DFT results

According to LDA + Kubo-Greenwood on PBEsol geometries, atomic site-swapping disorder in TiAl3 (I4/mmm) (D0_22-type, order parameter η = 0.75 (η = 1 ordered, η = 0 random), moments initialized parallel, no thermal atomic motion, isotropic average, spin-up and spin-down conductivities summed) (remark: not checked against measurements; spin mixing could raise it; relaxed without spin) has a residual resistivity ρ_0 of 162 micro-ohm cm.

According to r2SCAN + Kubo-Greenwood on PBEsol geometries, randomly placed interstitial O atoms in TiSi2 (Cmcm) (6.1 per 100 lattice sites, begun on the site that a later DFT search found, atoms at rest, averaged over directions) (remark: not checked against measurements) has a residual resistivity ρ_0 of 126 micro-ohm cm and a specific residual resistivity of the defects ρ_0/c of 21 μΩ cm per % of sites.

At the LDA + Kubo-Greenwood on PBEsol geometries level, Ti36Si54O10 (amorphous) (liquid-quenched, without atomic vibrations) (remark: the same calculation in r2SCAN missed its lab check on glasses; glasses richer in Si come out far too low; not fully relaxed; a learned potential made the glass) shows a residual resistivity ρ_0 of 188 micro-ohm cm.

According to r2SCAN + Kubo-Greenwood on PBEsol geometries, Nb randomly substituted for Al in AlNb3 (Pm-3n) (6.2 defects per 100 lattice sites, i.e. 25% of the Al sublattice, static lattice, directionally averaged) (remark: may be somewhat high, as the method gives the perfect crystal a resistivity too) has a residual resistivity ρ_0 of 61.9 micro-ohm cm and a specific residual resistivity of the defects ρ_0/c of 9.9 μΩ cm per % of sites.

At the PBEsol + Kubo-Greenwood level, W randomly substituted for Zr in ZrN (Fm-3m) (2.9 defects per 100 lattice sites, i.e. 6% of the Zr sublattice, static lattice, directionally averaged) shows a residual resistivity ρ_0 of 18.4 micro-ohm cm and a specific residual resistivity of the defects ρ_0/c of 6.4 μΩ cm per % of sites.

According to LDA + Kubo-Greenwood on PBEsol geometries, Mo36Si24N40 (amorphous) (liquid-quenched, without atomic vibrations) (remark: the same calculation in r2SCAN missed its lab check on glasses; the true value may be far higher, owing to localization; glasses richer in Si come out far too low; quenched so fast that a real film may be bonded otherwise; a learned potential made the glass) has a residual resistivity ρ_0 of 369 micro-ohm cm.

According to LDA + Kubo-Greenwood on PBEsol geometries, randomly placed Cl atoms on Co sites in CoSi2 (Fm-3m) (12.1 per 100 lattice sites, or 36% of the Co sites, atoms at rest, averaged over directions) (remark: the true value may be far higher, owing to localization; the lattice partly rebuilt itself on relaxing; a cell changed shape, which a film might not allow; not fully relaxed) has a residual resistivity ρ_0 of 419 micro-ohm cm and a specific residual resistivity of the defects ρ_0/c of 35 μΩ cm per % of sites.

At the LDA + Kubo-Greenwood on PBEsol geometries level, Mo36Si54C10 (amorphous) (liquid-quenched, without atomic vibrations) (remark: the same calculation in r2SCAN missed its lab check on glasses; glasses richer in Si come out far too low; some light atoms bonded to each other; a learned potential made the glass) shows a residual resistivity ρ_0 of 276 micro-ohm cm.